{"compound": "H-covered Si(001)-2×1", "system": "band of the scissor of GeH2 bonded to two Si (one mode per cell) at the reacting site before the step H* + H* → H2(g) (with one atom from each of two neighbouring top atoms that aren't dimerised (SiH-H and GeH-H); each site atom also has an outer H), 2.4 nm² cell", "method": "PBEsol", "remark": "not checked against measurements; rough, from few k-points", "absolute IR intensity A per cell (E ∥ surface, both directions summed) [km/mol]": 13}
{"compound": "(101)-oriented alpha-cristobalite SiO₂ with 4.9 Q3 Si-OH surface sites per nm²", "system": "band of the Si-O stretch of OH bonded to Hf and Si (mixed with the motion of the slab's own bonds; one mode per cell) at the reacting site after the step O-H* + Hf(OMe)4 → O-Hf(OMe)3* + MeOH, in-plane cell area of 1.6 nm²", "method": "r2SCAN+rVV10", "remark": "not checked against measurements; the product may have lower forms", "infrared intensity I⊥ (per cell, field perpendicular to the surface plane) [km/mol]": 54}